Within r²SCAN, Pd5Sb (Cmmm) is found to have an elastic modulus c11 of 210 GPa, an elastic modulus c12 of 151 GPa, an elastic modulus c13 of 135 GPa, an elastic modulus c22 of 202 GPa, an elastic modulus c23 of 167 GPa and an elastic modulus c33 of 210 GPa.
Within r²SCAN, La12Si6Bi (Im-3, #204) is found to have a density of states at the Fermi level with spin-orbit coupling of 0.83 per eV per atom.